DFT results

amorphous Si3N4 with 4.3 NH2 and 4.3 NH per nm², reaction C3H8Cl2NSi* + H* → C3H9Cl2NSi at a full inhibitor layer of trichloro(propyl)silane (bound by Si(nPr)Cl3 + H* → SiC3H7Cl2* + HCl; 2.6 per nm²), 1.16 nm² cell by transition-state theory on rev-vdW-DF2//r2SCAN+rVV10 (remark: r2SCAN+rVV10 missed its lab check on layers' densities and losses; its edge-sharing tetrahedra may be unusually reactive; one patch of a glass that a learned potential made; other bonds change too; the loss may only thin the layer; the slab has a lower form) => lg(r_net / s⁻¹) per site, competing pathways excluded, T = 150 °C -17.2, lg(r_net / s⁻¹) per site, competing pathways excluded, T = 250 °C -11.4, lg(r_net / s⁻¹) per site, competing pathways excluded, T = 350 °C -7.4, lg(r_net / s⁻¹) per site, competing pathways excluded, T = 450 °C -4.5
amorphous SiO2 with 4.1×10¹⁴ OH/cm², reaction OH* + OctPO3H2 → C8H18O3P* + H2O (OctPO3H2 = octylphosphonic acid), 2.90 nm² periodic slab, gas held at 10 Pa by transition-state theory on r2SCAN+rVV10 (remark: this method missed its lab check on sticking probabilities; one patch of a glass that a learned potential made; the slab has a lower form; with estimated vibrations) => lg(r_net / s⁻¹) per site, competing pathways excluded, T = 150 °C 1.3, lg(r_net / s⁻¹) per site, competing pathways excluded, T = 250 °C 2.6, lg(r_net / s⁻¹) per site, competing pathways excluded, T = 350 °C 1.4, lg(r_net / s⁻¹) per site, competing pathways excluded, T = 450 °C 0.5
bare Ru(0001) surface, reaction [C2F3O2]* + HfCp(NMe2)3 → NMe2* + [C2F3O2]Hf(C5H5)(NMe2)2* (HfCp(NMe2)3 = (cyclopentadienyl)tris(dimethylamido)hafnium) at a full inhibitor layer of CF3COOH (bound by CF3COOH → C2O2F3* + ½ H2; 6.3 per nm²), 1.57 nm² periodic slab, gas held at 10 Pa by transition-state theory on r2SCAN+rVV10 (remark: not checked against measurements; a surface atom is drawn up, over an unknown barrier; from a constrained structure, not a true saddle; the adsorbed precursor is ionized, so this holds only at about one per cell; the final products' energy is unknown; with estimated vibrations) => lg(r_net / s⁻¹) per site, competing pathways excluded, T = 150 °C -90.1, lg(r_net / s⁻¹) per site, competing pathways excluded, T = 250 °C -74.2, lg(r_net / s⁻¹) per site, competing pathways excluded, T = 350 °C -63.4
bare W(110), reaction HfCp(NMe2)3 → C11H22HfN3* + H* (by C-H scission; HfCp(NMe2)3 = (cyclopentadienyl)tris(dimethylamido)hafnium) at a full inhibitor layer of butanethiol (bound by BuSH → C4H9* + S* + ½ H2; 2.7 per nm²), less one molecule per cell,, 1.48 nm² cell, gas at 10 Pa by transition-state theory on optB88-vdW//r2SCAN+rVV10 (remark: not checked against measurements; an unconfirmed saddle; assumes that the H is carried off; with estimated vibrations) => lg(r_net / s⁻¹) per site, competing pathways excluded, T = 150 °C 4.1, lg(r_net / s⁻¹) per site, competing pathways excluded, T = 250 °C 3.0, lg(r_net / s⁻¹) per site, competing pathways excluded, T = 350 °C 1.4
amorphous Al2O3 with 7.2×10¹⁴ OH/cm², reaction O-H* + MoOF4 → O-MoOF3* + HF at a full inhibitor layer of acetic acid (bound by AcOH + OH* → C2H3O2* + H2O; 5.4 per nm²), less one molecule per cell,, 1.11 nm² periodic slab, gas held at 10 Pa by transition-state theory on rev-vdW-DF2//r2SCAN+rVV10 (remark: not checked against measurements; one patch of a glass that a learned potential made; the reference layer relaxed to a lower form; the slab has a lower form; with estimated vibrations) => lg(r_net / s⁻¹) per site, competing pathways excluded, T = 250 °C -8.9, lg(r_net / s⁻¹) per site, competing pathways excluded, T = 400 °C -7.1, lg(r_net / s⁻¹) per site, competing pathways excluded, T = 550 °C -5.9
amorphous HfO2 with 6.7×10¹⁴ OH/cm², reaction [C4H9S]* + HfCp2Cl2 → Cl* + [C4H9S]Hf(C5H5)2Cl (HfCp2Cl2 = dichlorobis(cyclopentadienyl)hafnium) at a full inhibitor layer of butanethiol (bound by BuSH + OH* → C4H9S* + H2O; 3.3 per nm²), 1.19 nm² periodic slab, gas held at 10 Pa by transition-state theory on r2SCAN+rVV10 (remark: not checked against measurements; an unconfirmed saddle; one patch of a glass that a learned potential made; the separated products may be too high; with estimated vibrations) => lg(r_net / s⁻¹) per site, competing pathways excluded, T = 150 °C -4.0, lg(r_net / s⁻¹) per site, competing pathways excluded, T = 250 °C -3.7, lg(r_net / s⁻¹) per site, competing pathways excluded, T = 350 °C -3.5